First-principles data

amorphous InGaZnO4 of low density (5.53 g/cm³), Ga atom (bonded to 4 O; 2.39 Å from the defect) at interstitial H (charge -1; as a hydroxyl; nearest metals Ga at 2.4 Å, In at 2.6 Å, In at 2.8 Å, Ga at 2.8 Å and In at 2.8 Å) by HSE06 on r2SCAN geometries (remark: such values missed their lab check; a learned potential made the glass; the structure isn't a minimum in HSE06; metals trap two of the electrons, and in HSE06 such forms are almost never as stable as charge +1; includes a lasting rearrangement of the glass) → ⁷¹Ga quadrupole coupling constant (C_Q) 8.4 MHz
gas-phase electron-impact dissociative ionization e + RuO(OH)$_2$ → Ru(OH)$_2$⁺ + O + 2e by ωB97M-V//ωB97X-D3(BJ) (remark: not checked against measurements; a ground state's spin is unsure) → thermodynamic threshold energy at 0 K 13.15 eV